First-principles data

rVV10 predicts that GeSn2S6 (space group R-3) has a calculated smallest direct gap of 1.026 eV.
r²SCAN gives Fr2ZnF5 (space group P4/mmm) (ε_[110] = +2%, uniaxial) a lattice constant a of 6.629 Å, a lattice constant c of 4.163 Å, a density of 5.506 g/cm³, a mean distance to the nearest neighbour of 2.232 Å, a shortest distance from Fr to its first shell of neighbours of 3.148 Å and a longest distance from Fr to its first shell of neighbours of 3.315 Å.